{"formula": "TiIrP", "sg": "P-62m", "case": "(10-10) facet, film thickness 5.4 Å", "xc": "r²SCAN", "surface energy γ [J m⁻²]": 2.33}
{"formula": "Hf3ZrN3", "sg": "R3m", "case": "(11-20) surface, 6.4 Å film", "xc": "PBEsol", "E_vac − E_F [eV]": 3.50}
{"formula": "Mg2Ag3In", "sg": "Cmmm", "xc": "HSE06", "electronic DOS in a window of about ±0.4 eV centered on the Fermi energy [states/eV per atom]": 0.190}
{"formula": "La2Fe3CoAs2N2", "sg": "Cm", "xc": "MACE-MPA-0 (machine-learned potential)", "bulk modulus [GPa]": 93}
{"formula": "ordered Zr0.5Ti2.5Co2Si3", "sg": "Amm2", "xc": "MACE-MPA-0 (machine-learned potential)", "speed of sound (shear waves, polycrystal) [km s⁻¹]": 3.971, "Debye temperature (elastic) [K]": 547.7}
{"formula": "Sc6Zn5Sn", "case": "(010)-cut slab, thickness ≈ 7 Å, indexed as {110} in the underlying cubic cell, Lu substituted for the outermost Sc", "xc": "HISS+SOC", "E_vac − E_F [eV]": 3.68}
{"formula": "WPd12In3", "sg": "P4/mmm", "case": "neutral vacancy on the Pd sublattice (site 5 of 5), supercell of 32 atoms", "xc": "optB86b-vdW", "electronic DOS in a window of about ±0.4 eV centered on the Fermi energy [states/eV per atom]": 0.528}
{"formula": "Ni3Ge2", "sg": "R-3m", "case": "(0001) facet, film thickness 18.3 Å", "xc": "HSE06", "calculated bandgap [eV]": 0.00}
{"formula": "Ti2CrZn", "sg": "P4/mmm", "case": "(110) facet, film thickness 8.7 Å", "xc": "TM", "electronic DOS in a window of about ±0.2 eV centered on the Fermi energy [states/eV per atom]": 1.344}
{"formula": "Y3Co3In", "sg": "Cmcm", "case": "neutral Y-on-Co antisite (next to 1 Co), 42-atom cell", "xc": "r2SCAN+rVV10", "electronic DOS in a window of about ±0.4 eV centered on the Fermi energy [states/eV per atom]": 0.787, "spin polarization near the Fermi level [%]": -24.14, "total spin moment m_s of the cell [Bohr magnetons]": 13.61, "maximum spin magnetic moment on a single atom [Bohr magnetons]": 1.650}
{"formula": "CoNi4", "sg": "I4/m", "case": "(100) facet, film thickness 8.2 Å", "xc": "EAM (force field)", "surface energy γ [J m⁻²]": 2.50}
{"formula": "Rb2KAg3C6", "sg": "C2/m", "xc": "TM", "effective mass of electrons [m₀]": 0.66}
{"formula": "chalcopyrite-type ZnSiP2", "case": "Ge atom occupying a Si lattice site, 1/8 substitution", "xc": "HSE06", "calculated largest spacing between adjacent energy levels near the Fermi level [eV]": 2.003, "calculated energy separation between the highest filled and lowest empty states [eV]": 2.003, "experimental value": "ZnSiP2 (chalcopyrite, I-42d): band gap = 2.13 eV (300 K, pseudodirect, undoped)"}
{"formula": "V3Se2S2", "sg": "Cm", "xc": "MS-PBEl", "remark": "doubtful: it includes the strain energy of another functional's geometry", "mixing energy relative to V3Se4 and V3S4 in the C2/m structure [meV/atom]": -38.78}
{"formula": "UOS", "sg": "P4/nmm", "case": "Br atom occupying a S lattice site, 1/8 substitution", "xc": "r²SCAN", "total spin moment m_s of the cell [Bohr magnetons]": 16.94, "maximum spin magnetic moment on a single atom [Bohr magnetons]": 2.127}
{"formula": "HfVF6", "sg": "Fm-3m", "case": "Cl atom occupying a F lattice site, with 4.17% chlorine", "xc": "mTASK", "total spin moment m_s of the cell [Bohr magnetons]": 12, "maximum spin magnetic moment on a single atom [Bohr magnetons]": 2.846}
{"formula": "K2Pd2CoS4", "sg": "Fmmm", "case": "(110) facet, film thickness 7.9 Å", "xc": "PBEsol", "electronic DOS in a window of about ±0.2 eV centered on the Fermi energy [states/eV per atom]": 0.584, "spin polarization near the Fermi level [%]": -87.58, "maximum spin magnetic moment on a single atom [Bohr magnetons]": 1.444}
{"formula": "Ti2NbSb", "sg": "P4/mmm", "case": "(110) surface, 12.2 Å film", "xc": "PBEsol", "surface energy γ [J m⁻²]": 1.53}
{"formula": "CoAg2Ni6Cu6", "sg": "Fmm2", "xc": "EAM (force field)", "bulk modulus [GPa]": 125}
{"formula": "PbCdZn2Se4", "sg": "I-4", "case": "(100) facet, film thickness 12.2 Å", "xc": "vdW-DF2", "remark": "doubtful: the cells may differ in a second way, such as a distortion that only some of them made, so their differences needn't come from the stated change", "calculated direct band gap [eV]": 0.839}
{"formula": "Na2BaSiSe4", "sg": "I-42m", "case": "(100) facet, film thickness 3.7 Å", "xc": "PBEsol", "surface energy γ [J m⁻²]": 0.36}
{"formula": "In3Al2N2P3", "sg": "R3m", "case": "(11-20) surface, 7.6 Å film", "xc": "r²SCAN", "CBM depth below vacuum [eV]": 4.45}
{"formula": "Na2LaTlI6", "sg": "R3", "xc": "r²SCAN", "calculated largest spacing between adjacent energy levels near the Fermi level [eV]": 3.181, "calculated energy separation between the highest filled and lowest empty states [eV]": 3.181}
{"formula": "CrIr4", "sg": "I4/m", "xc": "PBEsol", "electronic DOS in a window of about ±0.2 eV centered on the Fermi energy [states/eV per atom]": 0.941, "Hill-averaged shear modulus G_H [GPa]": 223.6, "Young's modulus (Voigt–Reuss–Hill average) [GPa]": 557.8, "C11 [GPa]": 637.5, "C12 [GPa]": 196.4, "C13 [GPa]": 267.0}